DFT results

Ti6YLa5Sb6O36 (space group C2), (211) face | DFT-r2SCAN | surface energy: 1.20 J m-2
Nd2SrO4 (space group Pnma) | DFT-r2SCAN | formation energy: -3.41 eV atom⁻¹